DFT results

Compound & Space group & Method & Result \\
\hline
monoclinic Y$_{8}$P$_{3}$S$_{4}$ & C2/m, #12 & r2SCAN & ΔE$_{f}$ -2.00 eV/atom \\
orthorhombic ordered HfGa$_{0.5}$Al$_{0.5}$ & Amm2, #38 & r2SCAN & magnetization M 0.00 Bohr magnetons per atom \\
orthorhombic Zr$_{6}$AgAu$_{2}$(0 1 0) surface & Fmmm, #69 & r2SCAN & electron work function 3.83 eV \\
Hf10Pt3B17 & P-3m1 & r2SCAN & crystal density 12.73 g/cc; formation energy ΔE$_{cp}$ relative to the most competing phases 91 meV/atom; cohesive energy (E$_{coh}$) 7.19 eV/atom; density of states at the Fermi energy 0.14 per eV per atom \\